Sr<sub>5</sub>AgAu<sub>2</sub> (No. 140) | r2SCAN meta-GGA | bare Drude plasma energy: 2.37 eV | smallest principal Drude plasma energy ħω_p: 2.09 eV | energy of the lowest-lying plasmon: 4.43 eV | width of the transparency window above the plasmon: 0.00 eV | plasmonic quality factor −ε<sub>1</sub>/ε<sub>2</sub> at 633 nm: 1.1 | fraction of incident sunlight absorbed by an opaque specimen: 32 %
half-Heusler TiPdSb | r2SCAN meta-GGA | bare Drude plasma energy: 1.34 eV | energy of the lowest-lying plasmon: 14.52 eV | fraction of incident sunlight absorbed by an opaque specimen: 57 % | VLT (10 nm film): 24 % | ⟨ε<sub>2</sub>^inter⟩ (800–2500 nm): 9.8
FeNi<sub>3</sub> (No. 65) | r2SCAN meta-GGA | bare Drude plasma energy: 6.91 eV | smallest principal Drude plasma energy ħω_p: 6.60 eV | energy of the lowest-lying plasmon: 11.68 eV | plasmonic quality factor −ε<sub>1</sub>/ε<sub>2</sub> at 633 nm: 0.45 | fraction of incident sunlight absorbed by an opaque specimen: 31 % | VLT (10 nm film): 20 %
HfTiMnRh (No. 216) | r2SCAN meta-GGA | bare Drude plasma energy: 2.53 eV | energy of the lowest-lying plasmon: 10.27 eV | fraction of incident sunlight absorbed by an opaque specimen: 41 % | VLT (10 nm film): 14 % | ⟨ε<sub>2</sub>^inter⟩ (800–2500 nm): 38
RuPtP (No. 62) | r2SCAN meta-GGA | bare Drude plasma energy: 4.89 eV | smallest principal Drude plasma energy ħω_p: 4.49 eV | energy of the lowest-lying plasmon: 21.96 eV | fraction of incident sunlight absorbed by an opaque specimen: 43 % | VLT (10 nm film): 26 % | bandwidth of hyperbolic dispersion: 0.00 eV
Ba<sub>2</sub>Ag<sub>5</sub>Zn<sub>5</sub> (No. 38) | r2SCAN meta-GGA | bare Drude plasma energy: 3.47 eV | smallest principal Drude plasma energy ħω_p: 3.08 eV | energy of the lowest-lying plasmon: 8.73 eV | plasmonic quality factor −ε<sub>1</sub>/ε<sub>2</sub> at 633 nm: 0.88 | fraction of incident sunlight absorbed by an opaque specimen: 31 % | VLT (10 nm film): 32 %
Ti<sub>3</sub>TaGe<sub>2</sub>C<sub>2</sub> (No. 156) | r2SCAN meta-GGA | bare Drude plasma energy: 4.79 eV | smallest principal Drude plasma energy ħω_p: 3.53 eV | energy of the lowest-lying plasmon: 20.75 eV | fraction of incident sunlight absorbed by an opaque specimen: 45 % | VLT (10 nm film): 28 % | bandwidth of hyperbolic dispersion: 0.00 eV
InCu2Pr (Fm-3m, #225) | r2SCAN meta-GGA | bare Drude plasma energy: 4.30 eV | energy of the lowest-lying plasmon: 12.34 eV | fraction of incident sunlight absorbed by an opaque specimen: 46 % | VLT (10 nm film): 23 % | ⟨ε<sub>2</sub>^inter⟩ (800–2500 nm): 26
Y<sub>2</sub>Ag<sub>4</sub>Zn<sub>3</sub> (No. 69) | r2SCAN meta-GGA | bare Drude plasma energy: 4.85 eV | smallest principal Drude plasma energy ħω_p: 4.61 eV | energy of the lowest-lying plasmon: 11.44 eV | plasmonic quality factor −ε<sub>1</sub>/ε<sub>2</sub> at 633 nm: 0.76 | fraction of incident sunlight absorbed by an opaque specimen: 35 % | VLT (10 nm film): 37 %
Pt<sub>12</sub>Sn<sub>3</sub>Bi (No. 123) | r2SCAN meta-GGA | bare Drude plasma energy: 2.37 eV | smallest principal Drude plasma energy ħω_p: 1.96 eV | energy of the lowest-lying plasmon: 22.05 eV | fraction of incident sunlight absorbed by an opaque specimen: 44 % | VLT (10 nm film): 12 % | bandwidth of hyperbolic dispersion: 0.00 eV
Ag4Au3Ga (Immm) | r2SCAN meta-GGA | bare Drude plasma energy: 7.80 eV | smallest principal Drude plasma energy ħω_p: 7.27 eV | plasmonic quality factor −ε<sub>1</sub>/ε<sub>2</sub> at 633 nm: 3.3 | fraction of incident sunlight absorbed by an opaque specimen: 17 % | VLT (10 nm film): 46 % | bandwidth of hyperbolic dispersion: 0.00 eV
Ta3Pd2 (I4/mmm) | r2SCAN meta-GGA | bare Drude plasma energy: 5.10 eV | smallest principal Drude plasma energy ħω_p: 3.42 eV | energy of the lowest-lying plasmon: 16.13 eV | fraction of incident sunlight absorbed by an opaque specimen: 41 % | VLT (10 nm film): 23 % | bandwidth of hyperbolic dispersion: 0.00 eV